SCAN run on orthorhombic ordered K0.5Na0.5NbO3 in Pmm2 finished: calculated band gap = 2.36 eV
SCAN+rVV10 run on C7H7NO3S in P-1, at 2 GPa finished: calculated band gap = 1.76 eV